With PBE+D3(BJ), we obtain for a neutral S-on-Te antisite (3-fold site) in Bi4S3Te3 in P-1 (30-atom cell, from the pure elements) a formation enthalpy of -0.26 eV.
Calculations on a neutral vacant Tl site in a sheet of Tl2O (thallium(I) oxide) (36-atom cell, O-rich) with PBEsol yield a formation enthalpy of 0.46 eV.
With PBEsol+D3, we obtain for a neutral vacant Al site (site 2 of 4) in GaAl4As4Sb in Cm (30-atom cell, from the pure elements) (remark: doubtful: it includes the strain energy of another functional's geometry) a formation enthalpy of 3.55 eV.
Calculations on a neutral vacant Mo site (next to 2 S and 4 Se) in WMoS2Se2 in Pm (24-atom cell, from the pure elements) with PBE (remark: doubtful: it includes the strain energy of another functional's geometry) yield a formation enthalpy of 5.18 eV.